Computed values

α-quartz SiO2 [P3221], As on Si's site, charge 0, spin 1/2, about C2 symmetry, nucleus: O with 1 Si at 1.62 Å and 1 As at 1.82 Å, 1.82 Å from the atom with the most spin, mean of 2 alike / HSE (remark: this charge is never the stable one) / smallest-magnitude principal value of the ¹⁷O hyperfine tensor -87.6 MHz / ¹⁷O A-tensor eigenvalue of intermediate magnitude -88.1 MHz / ¹⁷O principal hyperfine coupling constant (largest in magnitude) -208 MHz / core correction A_1c to the ¹⁷O Fermi-contact hyperfine coupling 31.7 MHz
monoclinic HfO2 [P2_1/c], nearest-neighbor C_O–N_O pair, charge +2, spin 1/2, on the O site with 3 Hf at a mean 2.08 Å and the O site with 3 Hf at a mean 2.08 Å, about C1 symmetry, nucleus: O with 4 Hf at 2.07 to 2.31 Å, 4.05 Å from the atom with the most spin / HSE / smallest-magnitude principal value of the ¹⁷O hyperfine tensor -4.38 MHz / ¹⁷O A-tensor eigenvalue of intermediate magnitude -4.47 MHz / ¹⁷O principal hyperfine coupling constant (largest in magnitude) -11.7 MHz / core correction A_1c to the ¹⁷O Fermi-contact hyperfine coupling 1.70 MHz
corundum (Al2O3), nearest-neighbor C_Al–V_Al pair, charge +3, spin 5/2, about C1 symmetry, nucleus: O with 4 Al at 1.86 to 2.08 Å, 2.43 Å from the atom with the most spin / HSE / smallest-magnitude principal value of the ¹⁷O hyperfine tensor 0.72 MHz / ¹⁷O A-tensor eigenvalue of intermediate magnitude 0.89 MHz / ¹⁷O principal hyperfine coupling constant (largest in magnitude) -16.6 MHz / core correction A_1c to the ¹⁷O Fermi-contact hyperfine coupling 4.88 MHz